Simulation summary

When H at an interstitial site in amorphous In-Al oxide (In:Al = 2:1 at. ratio) is calculated with HISS (remark: a learned potential made the glass; not checked against measurements; some of its traps are shallow in r2SCAN, and may ionise in a larger cell), the standard deviation of the (+1/-1) charge transition level over sites is 0.25 eV and the std. dev. of ε(+1/-1) across sites, each charge state taken after any hop to lower energy is 0.26 eV.
When diffusion of the Si vacancy along the coincidence interface of tetragonal MoSi2(110) with Si-terminated 3C-SiC(111) (4:9 coincidence cell, rotation angle 0.1°, SiC strained by -2% and -2.3%) is calculated with RPBE (remark: the same calculation in r2SCAN missed its lab check; an idealized interface), the segregation energy relative to the same defect in bulk MoSi₂ (negative = favourable) is -0.52 eV.